Task: estimate the WC result for Mg10SeSTe8 in C222 (remark: doubtful: it includes the strain energy of another functional's geometry).
Answer: energy of mixing from Mg5STe4 and Mg5SeTe4 in the I-4m2 structure -0.031 meV/atom